* rhombohedral Mn2LiSbO6 in R3: r2SCAN+U Bader partial charge averaged over Li sites 0.91 e, Bader partial charge averaged over Mn sites 1.80 e, Bader partial charge averaged over Sb sites 3.01 e, Bader partial charge averaged over O sites -1.25 e